First-principles data

Formula & Space group & Method & Theoretical band gap [eV] \\
\hline
BaLa2SnO6 & R3 & HSEsol+SOC & 4.8 \\